| Crystal | Case | Theory | Remark | Result |
|---|---|---|---|---|
| YF3(010) with a single YF3 unit added | reaction Y* + F* + SiCl4(g) → YCl* + SiFCl3(g) at the added Y atom (originally bonded to 6 F), 1.66 nm² cell | ωB97M-V//r2SCAN+rVV10 | not checked against measurements | ΔE_rxn for the ligand-uptake step -0.50 eV |
| Ir(CH2CHCH2)(CO)3* + O* → Ir(CH2CHCH2)(CO)2* + CO2* step on the (100) surface of Ir | - | rev-vdW-DF2 | this method puts whole depositions too far uphill | reaction energy E_rxn, non-interacting separate adsorbates 0.46 eV |
| amorphous InGaZnO4 with 6.9 OH per nm² | band of the skeletal bend at Si bonded to four O (mixed with the skeletal bend at O bonded to C and Si; rock of CH3 bonded to C; the higher in wavenumber of 2 such; one mode per cell) at the reacting site after the step O-H* + Si(OEt)4 → O-Si(OEt)3* + EtOH, 1.2 nm² cell | rev-vdW-DF2 | such values missed their lab check in r2SCAN+rVV10; one small patch, and a learned potential made the glass; the product may have lower forms | harmonic frequency 479 1/cm |
| amorphous In-Ga-Zn-O (In:Ga:Zn = 2:3:1) | H atom (of a hydroxyl; nearest O at 0.978 and 1.95 Å; its O has In at 2.09 Å (which has 6 O), Ga at 2.15 Å (5 O), In at 2.29 Å (6 O)) at interstitial H (charge +1; as a hydroxyl; nearest metals Ga at 2.5 Å, In at 2.6 Å, Ga at 2.7 Å, In at 2.9 Å and Ga at 2.9 Å) | LAK on r2SCAN geometries | such values missed their lab check, which had only other elements; a learned potential made the glass | ²H quadrupole coupling C_Q (eQV_zz/h) 0.252 MHz; EFG asymmetry parameter η 0.03 |